{"compound": "diamond cubic Si", "space_group": "Fd3̄m", "system": "Ir at a substitutional site, 1 × 10²⁰ cm⁻³ neutral defects, each with 1 unpaired spin", "method": "PBEsol (partly with r²SCAN force constants) + T-matrix and Boltzmann transport", "remark": "the same calculation in r2SCAN missed its lab check; leaves out scattering by the defect's spin or reorientation; rough, as its electronic state depends on the k-points", "phonon thermal conductivity at 300 K with the defect's mass mismatch but unchanged force constants [W/m-K]": 51.0, "lattice thermal conductivity κL at 300 K including only the force-constant perturbation of the defect [W/m-K]": 60.4}
{"compound": "bare a-Al₂O₃ slab", "system": "reaction Al* + TaCl5(g) → [1 Ta in Al's place, with 2 Cl adsorbed]* + AlCl3(g) at a top Al atom (originally bonded to 3 O), A = 1.11 nm² per surface cell", "method": "rev-vdW-DF2//r²SCAN+rVV10", "remark": "not checked against measurements; one patch of a glass that a learned potential made", "ΔE_rxn of the conversion [eV]": -1.54}
{"compound": "bare Mo(110)", "system": "MoO2Cl2 adsorbed on a full inhibitor layer of methanesulfonic acid (bound by MeSO3H → CH3SO3* + ½ H2; 5.9 per nm²), 1.54 nm² cell", "method": "r²SCAN+rVV10", "remark": "not checked against measurements", "adsorption energy for molecular (undissociated) adsorption, negative if favourable [eV]": -0.96}
{"compound": "hydroxylated monoclinic ZrO2(-111), with 4.5 bridging OH per nm²", "system": "H2O adsorbed on a full inhibitor layer of butanethiol (bound by BuSH + OH* → C4H9S* + H2O; 3.0 per nm²), 1.33 nm² cell", "method": "ωB97M-V//r²SCAN+rVV10", "remark": "r2SCAN+rVV10 missed its lab check on layers' densities and losses", "adsorption energy for molecular (undissociated) adsorption, negative if favourable [eV]": -0.92}